Computed values

When NaCrSe2 (R-3m) is calculated with HSE06, the largest spin moment on one atom is 3.210 μB. In experiments on it, the ordered moment is 2.3 μB (for Cr, neutron diffraction).